First-principles data

PBEsol (partly with r2SCAN force constants) + T-matrix and Boltzmann transport run on zinc blende SiC, Sr atom occupying a Si lattice site (Sr_Si), 1 × 10^20 defects per cm^3, each with charge +2 and 2 unpaired electrons, no phonon scattering by free carriers (remark: the same calculation in r2SCAN missed its lab check on dopants that give free carriers; the defect's scattering is probably a little low; leaves out scattering by the defect's spin or reorientation; may not be converged in the phonon mesh; from a small supercell, whose images affect the defect strongly) finished: lattice thermal conductivity at 300 K (with only the defect's force-constant change) = 141 W/(m K)